DFT results

compound; symmetry; case; theory; remark; volume per atom [A^3/atom]
KNa2TlBrCl3; #6; -1.5% (001) biaxial strain; DFT-PBEsol; -; 27.0
InGa2AlAs4; #82; -; DFT-PBEsol; -; 24.0
Cs2BaSrCl6; #83; -; DFT (r2SCAN); -; 37.9
In2Ga2AsSb3; #115; -; rev-vdW-DF2; doubtful: the cell isn't fully relaxed; 31.6
MgZn4; I4/m; -; DFT (r2SCAN); -; 15.4
Ga5Al2P3Sb4; R3m; -; PET-OMAD-S (machine-learned potential); -; 24.8
HgIn4Sb4S; #160; -; DFT (r2SCAN); -; 33.6
AgZn2GaTe4; #121; -; DFT (r2SCAN); -; 29.6
MgNb2Ti; #123; -; DFT-PBEsol; -; 17.9
CsPN2; #227; -; hybrid DFT (HSE06); -; 13.6
Ti6GaSi; #187; -; DFT (r2SCAN); -; 15.8
NbCo; #51; -; hybrid DFT (HSE06); -; 13.7